DFT results

- a-InGaZnO$_{4}$ (cooling rate 270 K/ps), Zn atom (bonded to 4 O at 1.88 to 2.17 Å), defect-free, quenched sample 1: HSE06 on r2SCAN geometries (remark: such values missed their lab check; a learned potential made the glass; the sign means little, as η is near 1) ⁶⁷Zn quadrupolar coupling constant C_Q 39.4 MHz